According to LAK + Boltzmann transport with a constant relaxation time, LaAu2 [P6/mmm] (r2SCAN structure) (remark: the same calculation in r2SCAN missed its lab check on Hall coefficients for a constant mean free path; the lattice has imaginary phonons at 295 K in one or more functionals) has a weak-field ordinary Hall coefficient at 295 K with the magnetic field along the a axis of 0.231 ×10⁻¹⁰ m³/C, a R<sub>H</sub> (ordinary, B → 0, B ∥ c, T = 295 K, negative if electron-like) of 1.02 ×10⁻¹⁰ m³/C and a low-field ordinary Hall constant at 295 K, averaged over field directions (positive if hole-like) of 0.493 ×10⁻¹⁰ m³/C.
At the r2SCAN+SOC + Boltzmann transport with a constant relaxation time level, YRh3Si2 [P6/mmm] (r2SCAN structure) (remark: the same calculation in r2SCAN missed its lab check on Hall coefficients for a constant mean free path; so anisotropic that a polycrystal's value can lie far from the mean) shows a weak-field ordinary Hall coefficient at 295 K with the magnetic field along the a axis of 1.16 ×10⁻¹⁰ m³/C, a R<sub>H</sub> (ordinary, B → 0, B ∥ c, T = 295 K, negative if electron-like) of -7.28 ×10⁻¹⁰ m³/C and a low-field ordinary Hall constant at 295 K, averaged over field directions (positive if hole-like) of -1.66 ×10⁻¹⁰ m³/C.